Calculated properties

Q: What does transition-state theory on r²SCAN+rVV10 give for the reaction Si-F + H2 → Si-H + HF of one molecule with one Si-F bond in FSG (SiOF) with 7 at.% F (modeled as Si36F8O68) (attack at Si bearing 1 F and 3 O, leaving F attached to 1 Si, at one 1.58 Å bond selected for a low-energy product) (remark: not checked against measurements; the glass is a bond-switching model; no tunnelling or back reaction)?
A: The log10 of the pre-exponential factor in s⁻¹ at 900 °C, including the zero-point contribution is 11.3.